Computed values

Sn₂Ge₃Se₆ (C2) was studied in r2SCAN+rVV10 (remark: doubtful: it includes the strain energy of another functional's geometry), where its mixing energy relative to Sn₅Se₆ and Ge₅Se₆ in the C2/m structure equals 0.580 meV per atom.